Simulation summary

With r²SCAN+rVV10, we obtain for the (001) Ge1 Si1 Ti1 surface (space group P2/c) (8.4 Å slab) a N(E) within ~0.2 eV of EF of 0.612 states/eV per atom. Calculations on Mo6 Ta2 W1 (space group C2/m) with DFT-HSE06 yield a N(E) within ~0.2 eV of EF of 0.377 states/eV per atom. With r²SCAN+SOC, we obtain for the (101) Nb1 Ta4 W5 surface (space group P4/mmm) (9.4 Å slab) a N(E) within ~0.2 eV of EF of 0.756 states/eV per atom. With HSE03, we obtain for a (101) film of NiAu2Zn3 (about 9 Å thick (on the ordered crystal's own axes)) a N(E) within ~0.2 eV of EF of 0.268 states/eV per atom. With GAM, we obtain for the (110) N1 Sc2 Zn1 surface (space group Cmcm) (9.3 Å slab) a N(E) within ~0.2 eV of EF of 0.753 states/eV per atom. With DFT-PBEsol, we obtain for S2 Se2 V5 (space group C2/m) a N(E) within ~0.2 eV of EF of 0.655 states/eV per atom. With HSEsol+SOC, we obtain for the (100) surface of Y2ZrP3 (space group I4/mmm) (9.7 Å film) a N(E) within ~0.2 eV of EF of 0.207 states/eV per atom. With r²SCAN+SOC, we obtain for the (100) Ir5 Ti1 surface (space group Cmmm) (7.6 Å slab) a N(E) within ~0.2 eV of EF of 1.010 states/eV per atom.